Ti6AlSiC4 (P-6m2), -0.75% isotropic strain within the (0001) plane / DFT (PBEsol) / cell length a 3.026 Å / lattice constant c 18.10 Å / theoretical density 4.517 g/cc / mean NN distance 2.195 Å / shortest Al–neighbor distance in the first coordination shell 2.866 Å / maximum distance from Al to its first-shell neighbors 3.026 Å; vs measured: unstrained Ti3Si0.5Al0.5C2 (alloy, P63/mmc): density = 4.35 g/cm³ (polycrystal, 298 K)
In3GaP2As2 (Cm), uniaxially strained by -1% along [010] / r2SCAN meta-GGA / cell length a 13.82 Å / b lattice parameter 4.123 Å / lattice constant c 7.257 Å / theoretical density 5.100 g/cc / mean NN distance 2.482 Å / shortest In–neighbor distance in the first coordination shell 2.544 Å
Pb2TiSnO6 (P4mm), uniaxially strained by -2% along [110] / rVV10 / cell length a 3.864 Å / lattice constant c 9.738 Å / theoretical density 7.734 g/cc / mean NN distance 2.065 Å / shortest Sn–neighbor distance in the first coordination shell 1.971 Å / maximum distance from Sn to its first-shell neighbors 2.072 Å
D022-TiGa3 (I4/mmm) / DFT (PBE) / cell length a 3.803 Å / lattice constant c 8.813 Å / theoretical density 6.699 g/cc / mean NN distance 2.689 Å / shortest Ti–neighbor distance in the first coordination shell 2.689 Å / maximum distance from Ti to its first-shell neighbors 2.910 Å; vs measured: a = 3.79 Å (TiAl3 type (DO22))